Simulation summary

RbAuF4 (P4/mmm, No. 123), in the CsAuF4 lattice / HSE03 / calculated band gap: 0.00 eV